Computed values

When CaY2Mg3 (space group P4/mmm, No. 123) is calculated with DFT (r2SCAN), the reflectance (450 nm) is 54 %, the reflectance (550 nm) is 53 %, the reflectance (633 nm) is 54 % and the reflectance (650 nm) is 54 %.
When ScZr3Rh12 (space group P4/mmm, No. 123) is calculated with DFT (r2SCAN), the reflectance (450 nm) is 54 %, the reflectance (550 nm) is 53 %, the reflectance (633 nm) is 69 % and the reflectance (650 nm) is 69 %.